Simulation summary

| crystal | space group | case | method | remark | result |
|---|---|---|---|---|---|
| 3C-SiC | F-43m | Cr on Si's site, net spin 1 μB at charge +1 and 2 μB at charge 0 | DD-r2SCAN | such values missed their lab check | emission width at 0 K (electron capture at charge +1) 0.42 eV |
| Al$_{0.75}$Sc$_{0.25}$N:Si,C (rock salt, Si cation fraction 2.08%, C anion fraction 2.08%) | - | fully relaxed, single Al$_{35}$Sc$_{12}$SiCN$_{47}$ SQS | HSE06 on r2SCAN+rVV10 geometries | the same calculation in r2SCAN+rVV10 missed its lab check | energy relative to the wurtzite phase 185.8 meV per formula unit |
| adsorbate-free W(110) | - | band of the symmetric W-C stretch of C bonded to O and three W (mixed with the skeletal bend at C bonded to O and three W; one mode per cell) at the reacting site after the step Ru(dmbd)(CO)3 → Ru(dmbd)(CO)2* + CO* (dmbd = 2,3-dimethylbutadiene), 1.1 nm² surface cell | r2SCAN+rVV10 | such values missed their lab check in r2SCAN+rVV10; the product may have lower forms | harmonic wavenumber 538 cm-1; harmonic wavenumber with D in place of H 537 cm-1 |
| beta-Si$_{3}$N$_{4}$ | - | Ag in an interstitial position, charge 0, spin 1/2, about C3h symmetry, nucleus: N with 3 Si at 1.75 to 1.77 Å and 1 Ag at 2.53 Å, 2.53 Å from the atom with the most spin, mean of 3 alike | PBEsol on HSE06 geometries | - | isotropic ¹⁴N hyperfine coupling a 11.7 MHz; axial ¹⁴N hyperfine coupling b (A∥ = a + 2b) 2.93 MHz; quadrupole coupling eQVzz/h of ¹⁴N -1.84 MHz; net spin on the atom (in its Voronoi cell) 0.062 electrons |
| gaseous NHMe | - | name: methylaminyl radical | binary-encounter-Bethe (BEB) theory on G0W0 levels//ωB97X-D3(BJ) | not checked against measurements | electron-impact ionization rate coefficient (Maxwellian electrons, kT = 2 eV) 8.5e-17 m³/s; electron-impact ionization rate coefficient (Maxwellian electrons, kT = 3 eV) 8e-16 m³/s; electron-impact ionization rate coefficient (Maxwellian electrons, kT = 5 eV) 5.9e-15 m³/s; electron-impact ionization rate coefficient (Maxwellian electrons, kT = 10 eV) 3.4e-14 m³/s |
| abstraction reaction SiH$_{2}$I$_{2}$ + CF$_{3}$ → SiHI$_{2}$ + CHF$_{3}$ in the gas phase | - | - | r2SCAN-D4//ωB97X-D3(BJ) | - | reaction enthalpy at 298 K -76.0 kJ/mol |
| amorphous CaMgSi2O6 | - | reaction Si-O + NH3 → Si-NH2 + H-O of one molecule with one Si-O bond, at one 1.7 Å bond picked for a low transition state, with the attacked Si bonded to 5 O, and the leaving O to 2 Si at an angle of 126° to the bond | r2SCAN+rVV10 | a learned potential made the glass; other bonds change too; rough, as the saddle's unstable mode wasn't resolved | zero-point correction to the transition-state energy (relative to the free gas and the empty glass) 0.13 eV |
| Ti$_{3}$AlC(001)/monoclinic HfO$_{2}$(001)/Ti$_{3}$AlC(001) | - | added Mg atom (bonded to 4 O at 1.95 to 2.04 Å; 2.9 Å into the monoclinic HfO2(001) from the electrode's outer plane) at Mg on Hf's site (2.9 Å into the monoclinic HfO2(001) from the electrode's outer plane) in a stack | r2SCAN | one small model of the interface; the stack's own moments are left out | Bader charge of Mg (ground state) 1.76 e; gain of electrons on the atom with a core hole (in the bands within about 1 eV of the Fermi level) 0.03 |
| C dangling bond (backed by three Si) with added OH near the interface of Al2O3 on 4H-SiC(0001) | - | distance from interface 2 1.1 Å, within 4H-SiC, (000-1) C-face in contact with Al$_{2}$O$_{3}$ | HSE06 | one site in one model; the site was built around H, so may be tight; a lower structure may be missing; the passivant also bonds to other atoms; the passivant doesn't stay bonded at the defect; the defect moves or rebonds away from this site; its depth differs with its charge; not checked against measurements | binding energy (positive if bound) relative to a free OH radical (charge +1 before and after) 2.97 eV; binding energy (positive if bound) relative to a free OH radical (Fermi level at the VBM of 4H-SiC) 2.85 eV |
| Si-Si bond breaking in Si(OH)$_{2}$-Si by H2O with NH$_{3}$ assistance, edge site, ten-atom Si cage with H termination, (100)-face cluster model, aqueous | - | associative pathway, 3 additional explicit waters, etchant concentration 1 mol/L | r2SCAN-D4/SMD//B3LYP-D4 | this method missed its lab check | Gibbs energy barrier at 25 °C (largest rise from the reactants or any minimum reached first) 40.8 kJ/mol; log10 of the Eyring rate per bond in s⁻¹ (25 °C, 1 mol/L of etchant) 5.7 |
| interstitial oxygen near the interfaces of SiO$_{2}$ with the two polar faces of Al$_{0.25}$Ga$_{0.75}$N | - | 0.3 Å into the amorphous SiO2 from interface 2, the N face, (000-1), of Al0.25Ga0.75N against SiO2, bonded to 1 Ga + 1 O + 1 Si at charge +2, bonded to 1 Ga + 1 Si at charge -2 | HSE06 | one site in one model; its depth differs with its charge; this method missed its lab check | isotropic O-17 hyperfine coupling of the atom with the most spin (charge state -1) -35.6 MHz |
| GaN | - | Al–N complex (Al$_{Ga}$–N$_{i}$), q = +3 | r2SCAN | - | Bader charge of N (one atom 1.0 Å from the defect's centre) -0.24 e; Bader charge of N (mean over 3 atoms 2.0 Å from the defect's centre) -1.76 e; Bader charge of N (one atom 2.1 Å from the defect's centre) -0.25 e; Bader charge of N (one atom 3.2 Å from the defect's centre) -1.76 e; Bader charge of Ga (mean over 3 atoms 3.2 Å from the defect's centre) 1.64 e; Bader charge of Ga (mean over 3 atoms 3.4 Å from the defect's centre) 1.61 e |